DFT results

Crystal & Symmetry & System & Method & Remark & Result \\
\hline
RuI3 & Pmmn & - & rev-vdW-DF2 & not checked against measurements & Gibbs energy of formation, harmonic approximation, 200 °C, I2 pressure 1 bar, from solid Ru -0.053 eV per atom; Gibbs energy of formation, harmonic approximation, 300 °C, I2 pressure 1 bar, from solid Ru 0.006 eV per atom; Gibbs energy of formation, harmonic approximation, 400 °C, I2 pressure 1 bar, from solid Ru 0.065 eV per atom \\
one H2S molecule on free-standing monolayer h-BN with a triangular nine-atom hole (six B and three N) whose 9 rim atoms each carry one H & - & at the transition state for passing through & r2SCAN+rVV10 & - & center-of-mass distance from the midplane of the sheet 0.13 Å; lateral distance of the center of mass from the defect center 0.33 Å; acute angle between the line from the molecule's S to the mean of its H and the sheet's normal 76 degrees; net charge of the molecule from Bader analysis 0.01 e; shortest distance from the molecule's H to the sheet's H 2.00 Å; shortest interatomic distance between the molecule's sulfur and the sheet's hydrogen 2.31 Å \\
step in which adsorbed TiBr4 and adsorbed SiCl3 react to give adsorbed TiBr3 and adsorbed SiBrCl3 on Si-terminated C54-TiSi2(111) & - & - & harmonic transition-state theory on r2SCAN+rVV10//rev-vdW-DF2 & the same calculation in rev-vdW-DF2 missed its lab check on barriers; close to its periodic image, so may depend on the cell's size; further bonds break past the saddle & log10 of the forward rate coefficient in s⁻¹ per surface site at 200 °C, for unit coverages of the reactants -6.7; log10 of the forward rate coefficient in s⁻¹ per surface site at 300 °C, for unit coverages of the reactants -3.4; log10 of the forward rate coefficient in s⁻¹ per surface site at 400 °C, for unit coverages of the reactants -1.0; 300 °C reverse rate constant per site at unit coverages, log10(k/s⁻¹) 1.6 \\
Al2O3 & R-3c & corundum-type structure, in uniaxial strain normal to (10-10), lateral lattice held & HSE06 on r2SCAN geometries & on a coarse k-mesh that may miss the band edges & band gap at the r2SCAN maximum stress 5.87 eV \\
cubic BAs & F-43m & Cr on B's site, charge +1, 2 unpaired electrons, no free-carrier scattering, 1e20 defects/cm³ & HSE06 (partly with r2SCAN force constants) + T-matrix and Boltzmann transport & the same calculation in r2SCAN missed its lab check on dopants that give free carriers; leaves out scattering by the defect's spin or reorientation; from a small supercell, whose images affect the defect strongly & reduction in lattice thermal conductivity at 300 K 92 %; added lattice thermal resistivity Δ(1/κ_L) at 300 K 7.4 m K/kW \\
iPrOH adsorbed on hydroxylated wurtzite ZnO(10-10), with 3.0 terminal OH, 3.0 bridging OH and 3.0 H2O per nm² & - & coverage 0.75 per nm², intact & r2SCAN+rVV10 & - & surface deformation energy 0.44 eV; molecular deformation energy on adsorption 0.06 eV; interaction energy of the deformed adsorbate and surface -1.36 eV; E_ads,nl (nonlocal dispersion part of the adsorption energy) -0.28 eV \\
a-GeS2 & - & reaction S-S + HF → S-F + H-S of one molecule with one S-S bond, at one 2.06 Å bond picked for a low transition state, with the attacked S bonded to 2 S, and the leaving S to 1 S and 1 Ge at an angle of 96° to the bond & PBE0-D3(BJ) on r2SCAN+rVV10 geometries & the same calculation in r2SCAN+rVV10 missed its lab check on reaction energies; a learned potential made the glass & overall reaction energy from the free gas molecule and guest-free glass to the product (negative if downhill) 1.35 eV \\
α-cristobalite SiO2(101) with 4.9 Si-H per nm² & - & butanethiol adsorbed, 1.63 nm² cell & rev-vdW-DF2//r2SCAN+rVV10 & not checked against measurements & molecular adsorption energy (negative if bound) -0.37 eV \\
polar orthorhombic (Pca21) ZrO2 with Sr on 3.12% of the cation sites and compensating vacancies on 1.56% of the O sites & - & (111) film at +1% biaxial strain, one quasi-random Zr31SrO63 cell, uniform polarization reversal with oxygen crossing the cation planes, through Pbcm & DFT-PBEsol & not checked against measurements & ferroelectric switching energy barrier 136.4 meV per formula unit; ΔE(reversed − initial), same dopant site occupancy -0.1 meV per formula unit; c-axis spontaneous polarization, half the polarization change on switching 66.2 μC/cm² \\
amorphous gallium-zinc oxide (1:5 Ga:Zn) & - & Ga atom (neighbours O at 1.79, 1.83 and 1.93 Å; nearest metal Zn at 2.82 Å; 1.78 Å from the defect) with the most spin in its sphere at an O vacancy (charge +1; the missing O was bonded to 1 Ga and 2 Zn; nearest metals Ga at 1.8 Å, Zn at 1.8 Å, Zn at 1.8 Å, Zn at 3.1 Å and Zn at 3.4 Å) & LAK on r2SCAN geometries & not checked against measurements; a learned potential made the glass; the isotropic part lacks core polarization; this form is never the stable one in HSE06 & isotropic component of the ⁶⁹Ga hyperfine coupling tensor 1033 MHz; principal hyperfine parameter A_ii(⁶⁹Ga), smallest by absolute value 982 MHz; ⁶⁹Ga hyperfine principal value (intermediate in magnitude) 985 MHz; principal ⁶⁹Ga HFCC (largest in magnitude) 1132 MHz \\
zinc blende Ge0.5Si0.5 & - & interstitial nitrogen (N_i) & DFT-HSE06 & a lower state may be missing; this method missed its lab check & maximum stable charge state, q_max 1 e; lowest stable charge state -1 e \\
the reaction H2O* → OH* + H* on Ir(111) & - & - & RPBE//rev-vdW-DF2 & not checked against measurements & Δ_rE for separately adsorbed species 0.38 eV \\
amorphous In-Ga-Zn oxide (In:Ga:Zn = 2:1:3) & - & O atom (bonded to 1 In and 3 Zn; 3.59 Å from the defect) at an O vacancy (charge +2; the missing O was bonded to 1 In, 1 Ga and 2 Zn; nearest metals Zn at 2.1 Å, Zn at 2.2 Å, In at 2.4 Å, Ga at 2.5 Å and In at 3.0 Å) & DFT-r2SCAN & not checked against measurements; a learned potential made the glass; without the cell's charged background, about 0.2 eV higher per unit of positive charge; with the core hole its sign may differ & initial-state O 1s core-level binding energy shift relative to the O average in the defect-free film 0.17 eV; initial-state O 1s core-level binding energy shift relative to the same atom in the defect-free structure 0.03 eV \\
Os-rich 1/2[1 -1 1](1 1 1) APB in CsCl-type OsAl & - & - & PBEsol + Landauer transport & the same calculation in r2SCAN missed its lab check on pure metals' clean boundaries & specific resistance (resistance × area) 3.36 fΩ m²; mean electron reflection probability 82.4 %; areal Landauer conductance 0.2454 ×10¹⁵ S/m² \\
PtF4 adspecies on the Si-terminated (011) surface of PtSi (cell axes b < a < c) & - & - & detailed balance with unit sticking on r2SCAN+rVV10//rev-vdW-DF2 & the same calculation in rev-vdW-DF2 missed its lab check on binding energies & lg(k_des/s⁻¹) at T = 200 °C -48.3; lg(k_des/s⁻¹) at T = 300 °C -37.0; lg(k_des/s⁻¹) at T = 400 °C -29.0 \\
InGaZnO4 & P2/m & vacancy on the oxygen sublattice neighboring interstitial hydrogen (V_O–H_i), with its cations ordered, on the O site with 3 In + 1 Zn neighbours at a mean 2.12 Å, net spin 1 μB at charge +2 and 0 μB at charge +1, in a metastable form at charge +1 & DFT-HSE06 & one charge is never the lowest (negative U); the pair isn't bound at some charges; one vibration describes it poorly; such values missed their lab check & S_HR in charge state +2, from the geometry of charge state +1 57; 1D effective phonon energy ħΩ, charge +2, +2/+1 CCD 19 meV; S_HR in charge state +1, from the geometry of charge state +2 38; 1D effective phonon energy ħΩ, charge +1, +2/+1 CCD 18 meV; 0 K emission peak width (FWHM) for capture of a VBM hole by the +1 charge state 0.41 eV \\
a-In–Ga–Zn–O with cation ratio In:Ga:Zn = 2:3:1 & - & O atom (bonded to 1 In and 2 Ga; 2.67 Å from the defect) at an O vacancy holding one H (charge -1; as H on metal; the missing O was bonded to 2 In and 1 Ga; nearest metals Ga at 1.8 Å, In at 2.2 Å, In at 2.2 Å, Ga at 3.4 Å and In at 3.5 Å) & HSE06 on r2SCAN geometries & such values missed their lab check; a learned potential made the glass; it may ionize in a larger cell; metals trap two of the electrons, and in HSE06 such forms are almost never as stable as charge +1; includes a lasting rearrangement of the glass & NQCC C_Q for ¹⁷O 3.26 MHz \\
fcc Cu Σ5 (310)[001] symmetric tilt grain boundary with C segregant & - & 1.24 solute atoms per nm² & DFT-PBEsol & the same calculation in r2SCAN missed its lab check & solute segregation energy from its most stable site in bulk Cu to the most favourable segregation site (negative for exothermic segregation) -0.95 eV \\
the gas-phase reaction B(NEt2)3 + H2S → B(NEt2)2(SH) + HNEt2 & - & - & ωB97M(2)//PBE0-D3(BJ) & not checked against measurements; the barrier from the reactants' complex may be much higher & enthalpy of activation at 298 K (one step, relative to separated reactants) 72.5 kJ mol⁻¹ \\
monoclinic HfO2 & P21/c & Co on Hf's site, charge 0, spin 5/2, about C1 symmetry, nucleus: Co with 6 O at 1.85 to 2.14 Å, part of the defect and with the most spin & PBEsol on HSE06 geometries & not checked against measurements; a lower, rearranged state exists & ⁵⁹Co nuclear quadrupole coupling constant 54.5 MHz \\
a-In–Ga–Zn–O with cation ratio In:Ga:Zn = 4:2:3 & - & Ga atom (neighbours O at 1.82, 1.84 and 1.96 Å; H at 1.59 Å; nearest metal In at 3.20 Å; 1.59 Å from the defect) at an O vacancy holding two H (charge +2; as one H on metal and a hydroxyl; the missing O was bonded to 2 In and 2 Ga; nearest metals Ga at 1.8 Å, Ga at 2.2 Å, In at 2.4 Å, In at 2.5 Å and Zn at 3.5 Å) & DFT-r2SCAN & such values missed their lab check; a learned potential made the glass & gallium-71 quadrupolar coupling C_Q 26.0 MHz; η (EFG) 0.47 \\
the gas-phase dissociation TaF5(NCMe) → TaF4(NCMe) + F & - & NCMe: acetonitrile & PBE0-D3(BJ)//ωB97X-D3(BJ) & not checked against measurements & D_0 6.07 eV \\
an isolated pair of neutral Ne and Os atoms & - & lowest electronic state found, spin-unrestricted & scalar-relativistic r2SCAN & - & number of spin-up minus spin-down electrons with the atoms 0.25 Å apart 0.00; number of spin-up minus spin-down electrons with the atoms 0.3 Å apart 2; number of spin-up minus spin-down electrons with the atoms 0.35 Å apart 2; number of spin-up minus spin-down electrons with the atoms 0.4 Å apart 2; number of spin-up minus spin-down electrons with the atoms 0.45 Å apart 2; number of spin-up minus spin-down electrons with the atoms 0.5 Å apart 2 \\
3C-SiC & - & substitutional oxygen on the carbon site neighboring substitutional oxygen on the carbon site (OC–OC), in its lowest form at each charge & DD-r2SCAN & the pair may not be bound; not checked against measurements & E(2+/4+) - E_VBM 0.83 eV; dε(+4/+2)/dP, referenced to the VBM 6 meV/GPa; pressure coefficient of the energy separation from the (+4/+2) level up to the CBM -8 meV/GPa \\
bare tungsten(110) & - & bis(cyclopentadienyl)dimethylhafnium adsorbed on a full inhibitor layer of pyridine (bound by pyridine → C5H4N* + ½ H2; 4.7 per nm²), 1.48 nm² cell, gas at 10 Pa & transition-state theory on r2SCAN+rVV10 & not checked against measurements; with estimated vibrations & common logarithm of the fraction of sites occupied by the intact molecule at equilibrium at 250 °C, disregarding reactions -8.2 \\
Fe(C2H3O2)2(H2O)4⁺ (aq) & - & octahedral, sextet, ligand bound by 2 carboxyl O; ligand, in any protonation state: acetate & ωB97M-V/SMD//B3LYP-D4 with no outer waters & - & Fe–O(carboxy) WBI 0.36; lowest Fe–OH2 Wiberg bond index 0.20; largest Fe–O(water) Wiberg bond index 0.25 \\
H adatom on Mo(110) precovered with 9.1 H atoms per nm² & - & 1.75 nm² cell & optB88-vdW//rev-vdW-DF2 & the same calculation in rev-vdW-DF2 missed its lab check on clean surfaces; the clean surface's cell may differ in width & shift in adsorption energy vs. the clean surface (positive if weaker) -0.03 eV \\
gas-phase dissociative ionization e⁻ + IrCp(CO)(N2) → Ir(CO)(N2)⁺ + Cp + 2 e⁻ & - & - & ωB97M-V//ωB97X-D3(BJ) & not checked against measurements; far from the other functionals & E_th (thermochemical, 0 K) 11.51 eV \\
the gas-phase dissociation nBu → 1-C4H8 + H & - & parent molecule: butyl radical & B2GP-PLYP-D3(BJ)//ωB97X-D3(BJ) & not checked against measurements & D_0 1.38 eV \\
a-In–Ga–Zn–O with cation ratio In:Ga:Zn = 1:3:2 & - & O atom (bonded to 3 Ga at 1.84 to 1.91 Å), defect-free, quenched sample 2 & DFT-r2SCAN & such values missed their lab check; a learned potential made the glass & NQCC C_Q for ¹⁷O 5.20 MHz; η (EFG) 0.23 \\
substrate-free ZrO2 film 8 cation layers thick, cut parallel to the (001) plane of the tetragonal P42/nmc crystal & - & indexed on a 3.6 × 3.6 × 5.2 Å cell, with 2 × (O replaced by 2 F) on each face per 26 Å² cell & r2SCAN+rVV10 & not checked against measurements; the film left that phase as it relaxed, and what it became depends on the search & Δd_1,2/d_bulk (cation layers counted from the surface, average of both surfaces) -1.2 %; Δd_2,3/d_bulk (cation layers counted from the surface, average of both surfaces) -2.1 %; Δd_3,4/d_bulk (cation layers counted from the surface, average of both surfaces) -2.0 %; Δd_4,5/d_bulk (cation layers counted from the surface, average of both surfaces) -2.0 % \\
amorphous Ta2O5 with 4.7 OH per nm² & - & reaction O-H* + MoOCl4 → O-MoCl4(OH)*, 1.27 nm² cell, gas at 10 Pa & transition-state theory on optB88-vdW//r2SCAN+rVV10 & r2SCAN+rVV10 missed its lab check on sticking probabilities; includes a surface proton's move; one patch of a glass that a learned potential made; the product can fall back, so it assumes a further step that takes 1 s; the slab has a lower form; with estimated vibrations & log10 of the site-normalised net rate (s⁻¹) at 150 °C, parallel reactions not considered -8.2; log10 of the site-normalised net rate (s⁻¹) at 250 °C, parallel reactions not considered -6.8; log10 of the site-normalised net rate (s⁻¹) at 350 °C, parallel reactions not considered -6.7; log10 of the site-normalised net rate (s⁻¹) at 450 °C, parallel reactions not considered -7.6 \\